r²SCAN+rVV10 run on Te₂Se [R3m] finished: vibrational free energy (50 K) = 17 meV/atom, vibrational free energy (100 K) = 8 meV/atom, vibrational free energy (200 K) = -23 meV/atom, vibrational free energy (298 K) = -65 meV/atom, vibrational free energy (600 K) = -241 meV/atom, vibrational free energy (1000 K) = -535 meV/atom
r²SCAN+U run on CoSr₂O₂Cl₂ [I4/mmm] finished: volume = 17.9 Å³ per atom
r2SCAN meta-GGA run on WTmO₄Br [P1̄] finished: static dielectric constant = 9.3
r2SCAN meta-GGA run on Rb₂SeO₄ (rubidium selenate) [Pnma] finished: strongest infrared line = 857 cm-1, strongest infrared line's intensity = 447 km/mol, total infrared intensity = 1983 km/mol, highest polar longitudinal frequency = 909 cm-1